SnO2 in P6_222, no. 180 by RPBE+D3 => calculated direct band gap 2.160 eV [lab value: SnO2 (P42/mnm): band gap = 3.6 eV (bulk)]
LiLa2TaO6 in P2_1/c, no. 14, -1% (001) biaxial strain by PBEsol => E_strained − E_unstrained 1.524 meV/atom, average in-plane stress (σ_xx + σ_yy)/2 (tensile > 0) -1.720 GPa
TiCrAlC in P3m1, no. 156 by PBEsol => volume per atom 12.1 Å^3/atom
AuSbO2 in P4mm, no. 99 by HSEsol => calculated band gap 1.11 eV
WCrO6 in Pmm2, no. 25, at the lattice parameters of WMoO6 by PBEsol (remark: doubtful) => average nearest-neighbour interatomic distance 1.774 angstrom, average Cr-site bond length (5 nearest neighbors) 1.813 angstrom
SrSi6N8 in Imm2, no. 44, ε = -4.5% along [001], all other strain components zero by PBEsol => electron effective mass 1.82 m0
SrRuPt in Imma by SevenNet-0 (machine-learned potential) => formation enthalpy -0.28 eV per atom
Ga4TeSe3 in P3m1, +2.4% uniaxial strain along [11-20], other dimensions held by SevenNet-l3i5+D3(BJ) (machine-learned potential) => E_strained − E_unstrained 2.911 meV/atom, uniaxial tensile stress (negative in compression) 1.458 GPa